{"compound": "initially bare diamond(100), with symmetric dimers (2×1), then modified (added F: 7.9 per nm²)", "system": "recoil ejection of F from the surface, kick along the outward normal to the F atom, which has 1 F-C bond to the surface and is outermost, 1.01 nm² cell at 0 K", "method": "DFT-r2SCAN", "remark": "Bader's method divides the host's own bonds unreliably", "average net atomic charge (Bader) per C atom bonded to it before the recoil is applied [e]": 0.60}